Simulation summary

r2SCAN predicts that cubic FeGaMnNi in #216 (remark: doubtful: it includes the strain energy of another functional's geometry) has an energy of formation of -0.2 eV per atom.

MGGAC predicts that a neutral Sr vacancy (next to 4 Cu and 10 Sn) in Sr3Cu2Sn7 in P2/m (24-atom cell) has a density of states within about 0.4 eV of the Fermi level of 0.397 states/eV per atom.

MACE-MPA-0 (machine-learned potential) gives monoclinic GeMg2O8Si2 in #12 a shear modulus (Hill average) of 75.74 GPa, a Young's modulus (Hill average) of 186.5 GPa, a Poisson's ratio (Hill average) of 0.231, a longitudinal speed of sound in a polycrystal of 7.779 km/s, a transverse speed of sound in a polycrystal of 4.601 km/s and an elastic Debye temperature of 684.3 K.

HSE06 gives tetragonal Al2CuPt2 in #127 a density of states within about 0.4 eV of the Fermi level of 0.183 states/eV per atom.

r2SCAN gives S substituting for Cl in Sr2CuO2Cl in R-3m (1 in 4) a net spin moment of the cell of 1 μB.

r2SCAN gives Co substituting for Ir in IrPd7 in Fm-3m (1 in 4) a spin polarisation near the Fermi level of -26.85 %, a net spin moment of the cell of 14.86 μB and a largest spin moment on one atom of 2.341 μB.

LDA predicts that the point defect Zr(Nb) (site 2 of 2) in hexagonal CN4Nb3Ta2 in #187 (sublattice concentration 1/12) (remark: doubtful: it includes the strain energy of another functional's geometry) has a substitution energy of -0.3 eV.

vdW-DF-C09 predicts that cubic InIr2Mg in #225 has a density of states within about 0.4 eV of the Fermi level of 0.375 states/eV per atom.

r2SCAN gives orthorhombic CaCdMg2Se3Te in #71 a calculated band gap of 1.2 eV.

SevenNet-0 (machine-learned potential) gives the neutral point defect V(Mg) (next to 12 Mg) in hexagonal Mg14SbSi in #187 (32-atom cell, chemical potentials of the pure elements) a defect formation energy of 0.6 eV.

r²SCAN0 predicts that a neutral S vacancy (site 1 of 2) in TiSn4S2Se8 in P3m1 (45-atom cell) has a calculated widest gap near the Fermi level of 1.640 eV and a calculated gap between filled and empty levels of 1.640 eV.

rVV10 gives a neutral Se vacancy (site 2 of 2) in VSe2 in P63/mmc (36-atom cell, V-rich) a defect formation energy of 0.3 eV.

optB86b-vdW predicts that tetragonal Ir4PdSc5 in #123 has a calculated band gap of 0.0 eV.

BLYP gives cubic titanium trialuminide a density of states within about 0.2 eV of the Fermi level of 0.584 states/eV per atom and a mean Fermi velocity of 5.137 10⁵ m/s.

r2SCAN gives the neutral point defect Mo(Cu) in tetragonal CuMoTi in #129 (24-site supercell) a density of states within about 0.4 eV of the Fermi level of 0.603 states/eV per atom.

HSE06 predicts that the point defect Rh(Ni) in tetragonal dinickel boride (Ni2B) in #140 (sublattice concentration 1/16) (remark: doubtful: it includes the strain energy of another functional's geometry) has a substitution energy of 0.0 eV.